With WC, we obtain for the point defect V_Rh (q = 0) (site 1 of 2) in TaRu2RhAl2 in P4mm (48-atom supercell) a D(E) averaged from about 0.4 eV below to about 0.4 eV above EF of 0.574 states/eV per atom.

Calculations on the point defect Cu_Ga (q = 0) in AuCu5Ga2 in I4/mmm (32-atom supercell) with HSEsol yield a D(E) averaged from about 0.4 eV below to about 0.4 eV above EF of 0.236 states/eV per atom.

Calculations on a neutral Ir vacancy in Sc4IrNiCu2 in R-3m (32-atom cell) with DFT-PBEsol yield a D(E) averaged from about 0.4 eV below to about 0.4 eV above EF of 0.734 states/eV per atom.

Calculations on MgZr3N in Pm-3m with DFT-PBEsol yield a D(E) averaged from about 0.4 eV below to about 0.4 eV above EF of 0.546 states/eV per atom.

With rVV10, we obtain for the point defect Al_Pt (q = 0) (5-fold site) in LaPt2AlSi in P4/nmm (40-atom supercell) a D(E) averaged from about 0.4 eV below to about 0.4 eV above EF of 0.621 states/eV per atom.

With HISS, we obtain for Zr substituting for Ti in TiCoAl in I4mm (1 in 9) a D(E) averaged from about 0.4 eV below to about 0.4 eV above EF of 0.548 states/eV per atom.

With DFT-PBEsol, we obtain for ZrTa3Al2C2 in P3m1 a D(E) averaged from about 0.4 eV below to about 0.4 eV above EF of 0.324 states/eV per atom.

With DFT-r2SCAN, we obtain for the point defect Vac_V (q = 0) (site 1 of 2) in V4C2PS in P-6m2 (32-atom supercell) a D(E) averaged from about 0.4 eV below to about 0.4 eV above EF of 0.513 states/eV per atom.

Calculations on the point defect Te_Pd (q = 0) (site 3 of 3) in Ti2Pd3Te8Se2 in P3m1 (45-atom supercell) with HSE06+D3(BJ) yield a D(E) averaged from about 0.4 eV below to about 0.4 eV above EF of 0.366 states/eV per atom.

Calculations on the point defect Cl_S (site 4 of 4) in Zr2TiVS8 in P2/m (1 in every 16 substituted) with SOGGA yield a D(E) averaged from about 0.4 eV below to about 0.4 eV above EF of 0.316 states/eV per atom, a near-EF spin polarization of 72.94 %, a total spin moment per cell of 3.003 μB and a maximum atom-resolved spin moment of 1.564 μB.

With DFT-PBEsol, we obtain for PdCuF6 in R-3 a D(E) averaged from about 0.4 eV below to about 0.4 eV above EF of 0.356 states/eV per atom, a near-EF spin polarization of -87.26 % and a maximum atom-resolved spin moment of 0.731 μB.

With EV93, we obtain for the point defect Ni_Pd (q = 0) (next to 2 Fe, 4 Ni and 6 Pd) in FePd2Ni in P2/m (32-atom supercell) a D(E) averaged from about 0.4 eV below to about 0.4 eV above EF of 0.961 states/eV per atom, a near-EF spin polarization of -65.00 %, a total spin moment per cell of 34.61 μB and a maximum atom-resolved spin moment of 3.094 μB.

Calculations on the point defect Ni_Pt (q = 0) in La3Pt2NiIn3 in P31m (27-atom supercell) with DFT-HSE06 yield a D(E) averaged from about 0.4 eV below to about 0.4 eV above EF of 0.552 states/eV per atom.

With DFT-r2SCAN, we obtain for CaIn2Ga2 in I4/mmm a D(E) averaged from about 0.4 eV below to about 0.4 eV above EF of 0.265 states/eV per atom.

Calculations on the point defect V_Zr (q = 0) in La3ZrO in Pm-3m (40-atom supercell) with DFT-PBEsol yield a D(E) averaged from about 0.4 eV below to about 0.4 eV above EF of 0.999 states/eV per atom.

With DFT-HSE06, we obtain for the point defect V_Si (q = 0) (next to 3 Cu and 3 Ni) in Ca2Ni3CuSi2 in P3m1 (32-atom supercell) a D(E) averaged from about 0.4 eV below to about 0.4 eV above EF of 0.382 states/eV per atom.

With DFT-r2SCAN, we obtain for Ti3VO8 in Immm a D(E) averaged from about 0.4 eV below to about 0.4 eV above EF of 0.183 states/eV per atom, a near-EF spin polarization of 90.32 % and a maximum atom-resolved spin moment of 0.938 μB.

With DFT-HSE06, we obtain for the point defect Ca_Mg (next to 2 Ag, 6 Au and 6 Mg) in Mg3Au2Ag2 in C2/m (1 in every 12 substituted) a D(E) averaged from about 0.4 eV below to about 0.4 eV above EF of 0.250 states/eV per atom.

With DFT-HSE06, we obtain for Zr4Ta4Rh in I4/mmm a D(E) averaged from about 0.4 eV below to about 0.4 eV above EF of 0.914 states/eV per atom and an energy relative to the composition-weighted average of Zr8Rh and Ta8Rh in their I4/mmm forms of 196.5 meV/atom.

With DFT-r2SCAN, we obtain for the point defect V_Cu (q = 0) in Pt5Cu in P4/mmm (24-atom supercell) a D(E) averaged from about 0.4 eV below to about 0.4 eV above EF of 1.342 states/eV per atom.

With MS0, we obtain for MoPt2Si3 in Pmc2_1 a D(E) averaged from about 0.4 eV below to about 0.4 eV above EF of 0.196 states/eV per atom.

Calculations on the point defect B_C in Si5C in P-4m2 (1 in every 8 substituted) with DFT-r2SCAN yield a D(E) averaged from about 0.4 eV below to about 0.4 eV above EF of 0.076 states/eV per atom.

With DFT-PBEsol, we obtain for the point defect Sn_In in Ag3In in C2/m (1 in every 8 substituted) a D(E) averaged from about 0.4 eV below to about 0.4 eV above EF of 0.298 states/eV per atom.

With DFT-PBEsol, we obtain for the point defect H_i (q = 0) in Mn3FeNi12 in Cmmm (32-atom supercell) a D(E) averaged from about 0.4 eV below to about 0.4 eV above EF of 0.924 states/eV per atom, a near-EF spin polarization of 2.97 %, a total spin moment per cell of 38.08 μB and a maximum atom-resolved spin moment of 3.141 μB.

Calculations on N substituting for Sn (next to 2 Si and 2 Sn) in SiSn in P1 (1 in 16) with DFT-PBEsol yield a D(E) averaged from about 0.4 eV below to about 0.4 eV above EF of 0.185 states/eV per atom.

Calculations on the point defect Ga_Co in MnRhCoGe in F-43m (12.5% Ga-doped) with DFT-r2SCAN yield a D(E) averaged from about 0.4 eV below to about 0.4 eV above EF of 0.308 states/eV per atom, a near-EF spin polarization of 48.07 %, a total spin moment per cell of 40.15 μB and a maximum atom-resolved spin moment of 3.642 μB.

Calculations on Mg2Pt in I4/mcm with DFT-HSE06 yield a D(E) averaged from about 0.4 eV below to about 0.4 eV above EF of 0.260 states/eV per atom.

With r2SCAN+D3(BJ), we obtain for Au5Ag4 in I4/mmm a D(E) averaged from about 0.4 eV below to about 0.4 eV above EF of 0.267 states/eV per atom.

With DFT-HSE06, we obtain for the point defect Ni_Cu (q = 0) (site 1 of 2) in Zr2RhNiCu2In2 in P-4m2 (32-atom supercell) a D(E) averaged from about 0.4 eV below to about 0.4 eV above EF of 0.448 states/eV per atom.

With TM, we obtain for a neutral Ni vacancy (next to 6 Al and 6 Ni) in Ni2CuAl4 in R3m (28-atom cell) a D(E) averaged from about 0.4 eV below to about 0.4 eV above EF of 0.488 states/eV per atom.

With r2SCAN-L, we obtain for B substituting for C (site 8 of 8) in HfNbV2C4 in R3m (12.5% B) a D(E) averaged from about 0.4 eV below to about 0.4 eV above EF of 0.425 states/eV per atom.

With r2SCAN+SOC, we obtain for Cu2GeSTe2 in Cm a D(E) averaged from about 0.4 eV below to about 0.4 eV above EF of 0.276 states/eV per atom.